When hexagonal yttrium trifluoride (space group P6_3/m) is calculated with PBEsol ΔSCF, the ΔE_Stokes(Ce³⁺) is 0.74 eV and the Ce³⁺ 5d-to-CB energy separation ΔE is 1.36 eV.
We ran PBEsol ΔSCF on SrIBr (space group Pnma) and found that its ΔE_Stokes(Ce³⁺) is 0.59 eV and its Ce³⁺ 5d-to-CB energy separation ΔE is 1.40 eV.